Calculated properties

crystal & symmetry & method & remark & result \\
\hline
ZrAuSn & Pnma & SCAN+rVV10 & doubtful: it includes the strain energy of another functional's geometry & E$_{f}$ -0.6 eV per atom \\
orthorhombic CdHgZn$_{2}$S$_{4}$ & Aem2 & N12 & - & hole effective mass (harmonic mean over directions) 0.341 m_e; energy difference ΔE with respect to the I$\bar{4}$ ordered configuration 4.049 meV/atom \\
Cd3Pb5O8 & Cm & GGA-PBEsol & - & E$_{f}$ -1.0 eV per atom \\
orthorhombic Fe$_{5}$Sn$_{2}$Si & Cmmm & HSE & not the ground state & net magnetization 1.2 Bohr magnetons per atom \\